At the hybrid DFT (HSE06) level, Zr substituting for Ta in Ta2V2C3 (space group P-1) (1 in 10) shows a D(E) averaged from about 0.4 eV below to about 0.4 eV above EF of 0.365 states/eV per atom.
At the hybrid DFT (HSE06) level, Sn replacing Al (next to 1 As and 3 P) in In2Al2P3As (space group P3m1, #156) (1 of 8 replaced) (remark: doubtful) shows a computed widest band gap in the vicinity of the Fermi level of 0.683 eV, a net spin magnetic moment per cell of 0.500 Bohr magnetons and a largest atomic spin magnetic moment of 0.101 Bohr magnetons.
At the DFT (r2SCAN) level, Ge replacing Ga in Hf4AuGaN2 (space group P-6m2, #187) (1 of 4 replaced) shows a D(E) averaged from about 0.4 eV below to about 0.4 eV above EF of 0.321 states/eV per atom.
According to r2SCAN+SOC, a neutral S vacancy in a sheet of ruthenium monosulfide (periodic cell with 36 atoms) has a D(E) averaged from about 0.4 eV below to about 0.4 eV above EF of 0.492 states/eV per atom.
At the DFT-PBEsol level, CsNa4LiBi2 (space group P3m1, #156) shows an atomic volume of 34.5 Å3/atom.
According to TASK, thallium(I) hexafluoroantimonate (space group C2/m, #12) (remark: doubtful) has a hole conductivity effective mass (directional harmonic mean) of 2.571 mₑ.
At the DFT-PBEsol level, the (10-10) face of columbium (space group P63/mmc, #194) (thickness t = 14.1 Å) shows a work function of 4.10 eV. As measured, Nb (Im-3m) has a work function of 3.95 eV (zero-temperature intercept of linear fit in T).
According to DFT (r2SCAN), a neutral Pt vacancy in Zr2FePtSb2 (space group I-42d, #122) (24-atom supercell, referenced to the pure elements) has a formation enthalpy of 2.57 eV.
At the DFT-PBEsol level, the (11-20) surface of CaYPd4Al2 (space group P-6m2) (10.8 Å film) shows a computed energy band gap of 0.00 eV.
According to DFT (r2SCAN), the (11-20) face of HfZr2MoC4 (space group R3m, #160) (thickness t = 6.5 Å) has a D(E) averaged from about 0.2 eV below to about 0.2 eV above EF of 0.353 states/eV per atom.
According to TM, the (0001) face of PtCu3 (space group P63/mmc, #194) (thickness t = 10.6 Å) (remark: doubtful) has a D(E) averaged from about 0.2 eV below to about 0.2 eV above EF of 0.425 states/eV per atom.
According to hybrid DFT (HSE06), berndtite (stannic sulfide) (space group P-3m1, #164) has a computed widest band gap in the vicinity of the Fermi level of 2.344 eV and a computed ε(lowest unoccupied) − ε(highest occupied) of 2.344 eV. Experiment gives it a band gap of 2.2 eV (298 K, direct).
According to DFT-PBEsol, the (110) face of Pd2Au6Al (space group C2/m, #12) (thickness t = 5.8 Å) has a work function of 4.89 eV.
At the r2SCAN+rVV10 level, a sheet of ZrVTe4 (space group P2/m) (2 layers) shows a net magnetization of 0.25 μ_B/atom.
According to vdW-DF2, the (0001) surface of YZr3 (space group P63/mmc) (10.4 Å film) has a work function of 3.07 eV.
According to rVV10, Co replacing Mo in 2H-molybdenum(IV) selenide (space group P63/mmc, #194) (1 of 8 replaced) has a net spin magnetic moment per cell of 1 Bohr magnetons and a largest atomic spin magnetic moment of 0.823 Bohr magnetons.
At the optB88-vdW level, Mn replacing Ta in tantalum monophosphide (space group I41md, #109) (doped with 5.56% manganese) shows a computed ε(lowest unoccupied) − ε(highest occupied) of 0.000 eV.
According to BEEF-vdW, In substituting for Ta in TaS2 (space group R-3m) (1 in 8) has a D(E) averaged from about 0.4 eV below to about 0.4 eV above EF of 0.426 states/eV per atom.
At the rev-vdW-DF2 level, the (010) face of Mg3Ga2Al (space group Ibam, #72) (thickness t = 21.3 Å) (remark: doubtful: it includes the strain energy of another functional's geometry) shows a surface energy of 0.76 J/m^2.
At the hybrid DFT (HSE06) level, the (010) surface of InGaNAs (space group Cm) (3.7 Å film) shows an electron affinity χ of 3.40 eV.
At the DFT-PBEsol level, a (001) film of BaNiGe (about 8 Å thick (on the ordered crystal's own axes), with Sn for the outermost Ge) shows a D(E) averaged from about 0.2 eV below to about 0.2 eV above EF of 0.945 states/eV per atom.
According to MACE-MPA-0 (machine-learned potential), a neutral Fe-on-B antisite (site 1 of 3) in HfFeB4 (space group Cmmm) (24-atom cell, from the pure elements) has a formation enthalpy of 3.22 eV.
According to DFT (r2SCAN), a neutral C vacancy (site 3 of 3) in Hf6Zr2C3N5 (space group Cm, #8) (periodic cell with 48 atoms) has a mean radial displacement of the defect's first coordination shell (positive outward) of 0.097 Å and a greatest distance moved by any host atom of 0.113 Å.
According to TM, a neutral Al vacancy in Al2WO6 (space group P-31m, #162) (periodic cell with 27 atoms) has a net spin magnetic moment per cell of 2.97 Bohr magnetons and a largest atomic spin magnetic moment of 0.332 Bohr magnetons.